We ran MN12-SX on Mg2Cu4SiGeS8 in Amm2 and found that its theoretical energy gap is 2.2 eV.

When Rh2BaSb(10-10) in R-3m (7.8 Å film) is calculated with GGA-PBEsol, the theoretical energy gap is 0.0 eV.

When GaVO3(110) in Cmcm (9.0 Å film) is calculated with HSE06 hybrid DFT (remark: not the ground state; doubtful: the cell's symmetry or starting geometry may have kept it from a lower structure), the theoretical energy gap is 1.8 eV.

We ran GGA-PBEsol on In3NiLa3Ge2(10-10) in P-62m (19.4 Å film) and found that its theoretical energy gap is 0.0 eV.